First-principles data

- Nb adatom on Ag(111), unreacted on the surface: RPBE (remark: the same calculation in r2SCAN+rVV10 missed its lab check) binding energy relative to the free atom (positive = bound) 2.15 eV
- single Nb atom adsorbed on monolayer 1T-PtSe2, with any surface reaction taken into account: HSE06+D3(BJ)//r2SCAN+rVV10 (remark: the same calculation in r2SCAN+rVV10 missed its lab check; an atom lies within the surface; includes a reaction with the surface) binding energy relative to the free atom (positive = bound) 6.19 eV
- isolated Ni adatom on the bare TaC(100) surface, unreacted on the surface: RPBE (remark: the same calculation in r2SCAN+rVV10 missed its lab check) binding energy relative to the free atom (positive = bound) 2.99 eV
- single Sn_ad on Si(111) with all top-layer Si atoms singly H-terminated, unreacted on the surface: PBEsol (remark: the same calculation in r2SCAN+rVV10 missed its lab check; the intact adatom is only metastable; the program warned about an electronic state) binding energy relative to the free atom (positive = bound) 1.11 eV